orthorhombic PbGeSi2O8 (space group Immm) by DFT-PBEsol -> formation enthalpy -1.92 eV per atom
cubic CaAgAl4 (space group F-43m) by PET-OMAD-S (machine-learned potential) -> formation enthalpy -0.03 eV per atom
monoclinic CsLiO2Cl (space group Cm) by LAK (remark: doubtful: it includes the strain energy of another functional's geometry) -> formation enthalpy -1.35 eV per atom
LiAg2SbS4 (space group I-4) by DFT-HSE06 -> formation enthalpy -0.45 eV per atom
NiCu2Al3 (space group P-3m1) by DFT (LDA) -> formation enthalpy -0.39 eV per atom
orthorhombic Cd3BeSeTe3 (space group Pmm2) by DFT-r2SCAN -> formation enthalpy -0.57 eV per atom
orthorhombic MnMo2Al3 (space group Cmmm) by DFT-PBEsol (remark: not the ground state) -> formation enthalpy -0.09 eV per atom
orthorhombic In2Ga4AlP7 (space group Imm2) by AM05 (remark: doubtful: it includes the strain energy of another functional's geometry) -> formation enthalpy -0.35 eV per atom
trigonal AlB2P3 (space group P3m1) by DFT-r2SCAN -> formation enthalpy -0.30 eV per atom
monoclinic AsSCl (space group P21/m) by MACE-MPA-0+D3(BJ) (machine-learned potential) -> formation enthalpy -0.51 eV per atom
rhombohedral K3TeO3F3 (space group R3) by DFT-PBEsol -> formation enthalpy -2.01 eV per atom
rhombohedral Sc2Se2Te (space group R-3m) by r2SCAN+rVV10 -> formation enthalpy -1.73 eV per atom